DFT results

Formula	Symmetry	Functional	Volume [Å³ per atom]
Co-Au-Zn compound CoAuZn2	P4/mmm	r²SCAN	13.8
V-Co-Ga compound VCo5Ga4	P4/mmm	r²SCAN	11.8
U-Mn compound U6Mn	I4/mcm	r²SCAN	19.6
Y-Pt-In compound YPt2In	P2_1/m	r²SCAN	20.2